DFT results

Crystal & Space group & System & Method & Remark & Result & lab value \\
\hline
orthorhombic Ag2GeS2Te & Imm2, orthorhombic & (010) slab, t_film = 5.9 Å & r²SCAN & - & surface energy 0.28 J m⁻² & - \\
rhombohedral Na2CdSnCl6 (sodium cadmium tin chloride) & R3, rhombohedral & substitutional iodine impurity at the chlorine site (ICl) (site 1 of 2), 1/24 substitution & PET-OMat-S (machine-learned potential) & - & energy of substitution 1.10 eV & - \\
cubic Nb2VMo intermetallic & F-43m, cubic & neutral molybdenum-on-niobium antisite (Mo_Nb) (next to 4 Mo and 4 Nb), vs. pure elements, 32 atoms/cell & GGA-PBEsol & - & formation energy E_f -0.28 eV & - \\
tetragonal Sc5Pd4Au intermetallic & P4/mmm, tetragonal & (101) slab, t_film = 12.8 Å & r²SCAN & - & surface energy 1.64 J m⁻² & - \\
rhombohedral Sc3C (scandium carbide) & R-3m, rhombohedral & (11-20) slab, t_film = 8.2 Å & HISS & - & calculated E_g 0.00 eV & - \\
trigonal ordered Cd0.5Zn0.5S0.875Se0.125 & P3m1, trigonal & substitutional gallium impurity at the zinc site (GaZn) (site 3 of 4), 1/12 substitution & WC & doubtful: it includes the strain energy of another functional's geometry & energy of substitution 1.22 eV & - \\
Ta6VRu & I4/mmm & Ag substituting for Ru, 1 in 4 & rev-vdW-DF2 & - & D(E) averaged from about 0.4 eV below to about 0.4 eV above E_F 0.973 states/eV per atom & - \\
Ni2Ge & P63/mmc & Pb substituting for Ge, 1 in 12 & r²SCAN & - & length of lattice vector a 4.012 angstrom; c-axis lattice parameter 5.069 angstrom; ⟨d⟩ from the doped site to its 11 NNs 2.629 angstrom; atomic volume change ΔΩ/Ω_0 2.369 % & - \\
monoclinic Zn4Mg2S3Se3 & Cm, monoclinic & neutral vacant zinc site (VZn) (site 4 of 4), vs. pure elements, 24 atoms/cell & AM05 & doubtful: it includes the strain energy of another functional's geometry & formation energy E_f 3.51 eV & - \\
cubic Mg2SiO4 & Fd-3m, cubic & - & HSE & - & length of lattice vector a 8.057 angstrom; density 3.574 g/cc; mean NN distance 1.777 angstrom; average distance d_avg from Si to the 4 nearest atoms 1.662 angstrom & a = 8.065 Å (γ, spinel type (ringwoodite), single crystal), density = 3.56 g/cm³ (ringwoodite) \\
hexagonal Zr2VC (zirconium vanadium carbide) & P63/mmc, hexagonal & - & MACE-MPA-0 (machine-learned potential) & - & volume per atom 16.9 Å³ per atom & - \\
cubic ZrRuIrAl intermetallic & F-43m, cubic & - & mBJ & - & calculated largest energy gap near the Fermi level 0.203 eV; calculated E_LUMO − E_HOMO 0.203 eV & - \\
tetragonal RuZnSn4 intermetallic & I4/mcm, tetragonal & neutral zinc-on-ruthenium antisite (ZnRu), vs. pure elements, 24 atoms/cell & PET-OMAD-S (machine-learned potential) & - & formation energy E_f 2.10 eV & - \\
6R-TaS2 & R3m, rhombohedral & - & mTASK & - & D(E) averaged from about 0.4 eV below to about 0.4 eV above E_F 0.466 states/eV per atom & - \\
cubic SnCoGe (tin cobalt germanide) & F-43m, cubic & (110) slab, t_film = 6.2 Å & r2SCAN+rVV10 & - & surface energy 1.24 J m⁻² & - \\
Sn2S3Te & P3m1 & Br substituting for S (site 3 of 6), 1 in 18 & r2SCAN+D3(BJ)+SOC & - & D(E) averaged from about 0.4 eV below to about 0.4 eV above E_F 0.278 states/eV per atom & - \\